r2SCAN+rVV10 predicts that a zero-bias MIM junction of FE Hf0.5Zr0.5O2(111) (Pca2_1) with Ru(0001) on both sides (6 cation planes thick, ordered alloy, hcp Ru strained to fit the film, abrupt single-domain model, polarization counted from cubic fluorite, with In in place of all the outermost cations and 1/2 O removed for each outermost cation at its top interface, polarized away from the top interface) (remark: not checked against measurements) has an out-of-plane polarisation at the film centre normalised to the bulk value of 76 %.
r2SCAN+rVV10 predicts that a zero-bias MIM junction of FE HfO2(111) (Pca2_1) with Ru(0001) on both sides (6 cation planes thick, hcp Ru strained to fit the film, abrupt single-domain model, polarization counted from cubic fluorite, with 1 O removed for each outermost cation at its top interface, polarized away from the top interface) (remark: not checked against measurements) has an out-of-plane polarisation at the film centre normalised to the bulk value of 115 %.
r2SCAN+rVV10 gives a shorted capacitor of polar (Pca21) Hf0.5Zr0.5O2 (001) between O-ended RuO2(100) electrodes (10 cation planes thick, ordered alloy, rutile RuO2 strained to fit the film, abrupt single-domain model, polarization counted from cubic fluorite) (remark: not checked against measurements) an out-of-plane polarisation at the film centre normalised to the bulk value of 76 %.
r2SCAN+rVV10 predicts that a shorted capacitor of tetragonal (P4mm) PbTiO3 (001) between RuO2-ended SrRuO3(001) electrodes (17 cation planes thick, ending in PbO, cubic perovskite SrRuO3 strained to fit the film, abrupt single-domain model, with Ca in place of all the outermost cations at its top interface, polarized toward the top interface) (remark: not checked against measurements; a band edge is near the Fermi level in r2SCAN+rVV10, so carriers may spill into the film) has an out-of-plane polarisation at the film centre normalised to the bulk value of 69 %.
r2SCAN+rVV10 gives a shorted capacitor of polar (Pca21) HfO2 (001) between Mo(110) electrodes (8 cation planes thick, bcc Mo strained to fit the film, abrupt single-domain model, polarization counted from cubic fluorite, with 1/2 O added and 1/2 H added for each outermost cation at its top interface, polarized toward the top interface) (remark: not checked against measurements) an out-of-plane polarisation at the film centre normalised to the bulk value of 97 %.
r2SCAN+rVV10 predicts that a shorted capacitor of polar (Pca21) Hf0.5Zr0.5O2 (111) between Pt(111) electrodes (6 cation planes thick, ordered alloy, fcc Pt strained to fit the film, abrupt single-domain model, polarization counted from cubic fluorite, with Ta in place of all the outermost cations and 1/2 O added for each outermost cation at its top interface, polarized away from the top interface) (remark: not checked against measurements; an electrode reconstructed) has an out-of-plane polarisation at the film centre normalised to the bulk value of 114 %.
r2SCAN+rVV10 predicts that a wurtzite Al0.67Sc0.33N(0001) film sandwiched between two Mo(110) electrodes under short-circuit boundary conditions (8 cation planes thick, ordered alloy with zigzag chains of the rarer cation, bcc Mo strained to fit the film, abrupt single-domain model, with Sc in place of all the outermost cations at its top interface, polarized toward the top interface) (remark: not checked against measurements) has an out-of-plane polarisation at the film centre normalised to the bulk value of 106 %.
r2SCAN+rVV10 gives the Ni(111)/Pca2_1-HfO2(111)/Ni(111) junction in short circuit (6 cation planes thick, fcc Ni strained to fit the film, abrupt single-domain model, polarization counted from cubic fluorite) (remark: not checked against measurements) an out-of-plane polarisation at the film centre normalised to the bulk value of 100 %.